DFT results

Q: What does PBEsol on HSE06 geometries give for Ir substituting for In in bixbyite In₂O₃ (charge +3, spin 3/2, on the In site with 6 O at a mean 2.18 Å, about S6 symmetry, nucleus: In with 6 O at 2.12 to 2.29 Å, 6.11 Å from the atom with the most spin, mean of 6 alike)?
A: The quadrupole coupling eQVzz/h of ¹¹⁵In is 176 MHz and the net spin on the atom (in its Voronoi cell) is 0.001 electrons.